Simulation summary

1. tantalum disulfide (TaS2), two-dimensional (2D) nanosheet: PBE+D3(BJ) density of states within about 0.2 eV of the Fermi level 0.743 states/eV per atom